According to ωB97X-D3(BJ), gaseous Ta(NtBu)Br3⁺ (doublet, cation of: tribromo(tert-butylimido)tantalum) has a Ta–N interatomic distance of 1.844 Å, a distance from the Ta centre to the nearest ligand Br atom of 2.365 Å, a longest Ta–Br distance from the central atom to a ligand of 2.377 Å, a smallest Br–Ta–Br bond angle of 110 deg, a maximum Br–Ta–Br valence angle of 114 deg and a smallest ∠(Br–Ta–N) of 105 deg.